Simulation summary

1. clean (110) surface of RuAl, surface Ru atom (bonded to H, 6 Al and 4 Ru, and to C of the adsorbate; 0.1 Å above the adsorbate-free surface's top heavy atom; one of 2 alike) beside intact adsorbed (2,4-dimethylpentadienyl)(ethylcyclopentadienyl)ruthenium, adsorbed at a surface density of 1.00 × 10¹⁴ per cm²: RPBE ΔSCF on r2SCAN+rVV10 geometries (remark: its lab check passed, but had no case like this; partly dissociated, with a bond stretched by over 18%) Ru 3d5/2 CLS relative to the substrate component 0.10 eV